Calculated properties

compound & symmetry & system & theory & ⟨d(P–Ge)⟩ (defect P, 3 neighbors, 64-site cell, 1 k-point) [Å] & net μ$_{spin}$ [Bohr magnetons] \\
\hline
diamond-cubic Ge & Fd-3m & As on Ge's site next to P on Ge's site, at the measured lattice, charge 0, C3v symmetry & DFT-r2SCAN & 2.330 & 0 \\